Zr4C2Sb [Cmcm, no. 63] | r2SCAN | states at Fermi level with spin-orbit coupling: 0.29 per eV per atom
NiPS [Pbcn] | r2SCAN + SOC | valence spin splitting: 0.00 meV | valence spin splitting coefficient α: 0.00 eV Å | conduction spin splitting: 0.00 meV | conduction spin splitting coefficient α: 0.00 eV Å